- surface-fluorinated monoclinic HfO2(001) bearing 7.6 bridging fluorine atoms per square nanometer, surface Hf atom (bonded to 4 O and 2 F, and to O of the adsorbate; 1.0 Å below the adsorbate-free surface's top heavy atom) beside reacted hexafluoroacetylacetone (enol) (split into C5HF6O2 (on Hf) and H (on O)), at a coverage of 0.95/nm²: r²SCAN ΔSCF on r²SCAN+rVV10 geometries (remark: its lab check passed, but had no case like this; one of several forms of this termination; the surface is metastable, as it has a lower form; its calibration, in a metal, may not carry over; other products may be lower; less sure for a transition metal in a compound) core-level Hf 4f7/2 binding energy (from the vacuum level of the adsorbate-free surface, calibrated to one measured line) 22.67 eV